{"formula": "WC-type tungsten mononitride", "xc": "PBE", "transverse speed of sound in a polycrystal [km/s]": 3.222, "elastic Debye temperature [K]": 494.0}
{"formula": "cubic germanium(II) telluride", "sg": "Fm-3m", "case": "(001) biaxial strain, ε∥ = +3%, ε⊥ = 0", "xc": "PBE", "mean in-plane stress, positive in tension [GPa]": 3.566}
{"formula": "SrCa2F6", "sg": "I4/mmm", "case": "ε_biax = -2% in the (001) plane", "xc": "PET-MAD-S 1.6 (machine-learned potential)", "energy relative to the unstrained cell [meV/atom]": 5.842, "mean in-plane stress, positive in tension [GPa]": -3.270}
{"formula": "InGaSSe", "case": "nanosheet, biaxially strained in plane by -1.5%", "xc": "HSE06@PBE", "remark": "doubtful", "electron affinity [eV]": 3.8}
{"formula": "TaNbN2", "sg": "P4/mmm", "xc": "LDA", "density of states within about 0.2 eV of the Fermi level [states/eV per atom]": 0.415, "mean Fermi velocity [10⁵ m/s]": 8.457}
{"formula": "RhPt", "sg": "R-3m", "case": "+3.6% shear, axes [1-100] and [11-20]", "xc": "LDA", "density of states within about 0.2 eV of the Fermi level [states/eV per atom]": 1.667, "mean Fermi velocity [10⁵ m/s]": 4.344}
{"formula": "SnSi3O8", "sg": "R3m", "xc": "r2SCAN", "remark": "doubtful: it includes the strain energy of another functional's geometry", "energy of formation [eV/atom]": -2.6}
{"formula": "AlGaPN", "sg": "Pm", "xc": "HSE06@PBE", "remark": "doubtful: the step to a band edge, which was taken from another method's bands, may not hold here", "computed band gap [eV]": 0.9}
{"formula": "PbSeO3", "sg": "P21/m", "case": "+1.6% biaxial strain in the (001) plane, other dimensions held", "xc": "HSE06@PBE", "computed smallest direct gap [eV]": 3.845, "observed": "unstrained PbSeO3 (P21/m): band gap 3.17 eV"}
{"formula": "InAl7N8", "sg": "P4/mmm", "case": "+3% biaxial strain in the (001) plane", "xc": "PBEsol", "hole mass (harmonic mean over directions) [m_e]": 0.469, "energy relative to the unstrained cell [meV/atom]": 20.08, "mean in-plane stress, positive in tension [GPa]": 11.24}
{"formula": "Pd2NiP", "sg": "I-4", "xc": "PBE", "lattice constant a [Å]": 9.547, "lattice constant c [Å]": 4.702}
{"formula": "YInGa2O6", "sg": "P-3m1", "case": "ε_biax = -1.5% in the (0001) plane", "xc": "PBEsol", "hole mass (harmonic mean over directions) [m_e]": 1.937, "energy relative to the unstrained cell [meV/atom]": 4.469, "mean in-plane stress, positive in tension [GPa]": -3.916}
{"formula": "Th2PO2I", "sg": "P4mm", "xc": "r2SCAN", "bulk modulus [GPa]": 47}
{"formula": "Na2ZnSi2O6", "sg": "Fdd2", "case": "[010] axis strained uniaxially by +1.5%", "xc": "PBE", "remark": "doubtful: the differences between the cells may be largely numerical noise or rounding", "mean electron mass [m_e]": 0.47}
{"formula": "SrAl2SnO6", "sg": "I-42m", "xc": "r2SCAN", "energy of formation [eV/atom]": -2.7}
{"formula": "BaCrSb2", "sg": "I4/mmm", "case": "[001] axis strained uniaxially by +0.8%", "xc": "PET-OMat-S (machine-learned potential)", "volume [Å³/atom]": 31}
{"formula": "NaLiAs2F12", "sg": "R-3m", "xc": "rSCAN", "remark": "doubtful: it includes the strain energy of another functional's geometry", "energy of formation [eV/atom]": -2.6}
{"formula": "SnSiO4", "sg": "Cmmm", "case": "in the TiSiO4 lattice", "xc": "BLYP", "remark": "without LO-TO splitting", "top optical phonon [cm-1]": 891}
{"formula": "TaSTe", "sg": "P-6m2", "xc": "LDA", "density of states within about 0.2 eV of the Fermi level [states/eV per atom]": 1.081}
{"formula": "Li2PbSb2O7", "sg": "I4/mmm", "xc": "MACE-MPA-0 (machine-learned potential)", "lowest optical phonon at the zone centre (negative if imaginary) [cm⁻¹]": 17.34}
{"formula": "VWSi2", "sg": "Pmmm", "xc": "LDA", "volume [Å³/atom]": 13}
{"formula": "In2GaAlO6", "sg": "R3", "case": "ε_biax = +3% in the (0001) plane", "xc": "PW91", "computed smallest direct gap [eV]": 1.941}
{"formula": "InSbSe3", "sg": "R3m", "case": "ε_biax = +1.5% in the (0001) plane", "xc": "GW (G0W0@PBE)", "computed band gap [eV]": 0.7, "observed": "unstrained InSbSe3 (α, orthorhombic): band gap 1.1 eV"}
{"formula": "YSc2AlN4", "sg": "I-4m2", "case": "-0.75% biaxial strain in the (001) plane", "xc": "PBEsol", "remark": "doubtful: the gap is so narrow that the bands may be inverted", "hole mass (harmonic mean over directions) [m_e]": 0.283}